Calculated properties

Ir (#225), (111) cleavage with Si replacing Ir atoms at the fracture plane, 3.91 Si atoms/nm² (1 per 4 primitive surface cells), charge-neutral supercell, cleaved between atomic layers 2.22 Å apart by r²SCAN (remark: not checked against measurements) => change in unrelaxed cleavage energy per Si atom with respect to the pristine crystal -0.51 eV, critical cleavage stress σc for rigid separation 39.3 GPa, relative change in peak traction with respect to the pure crystal -7.4 %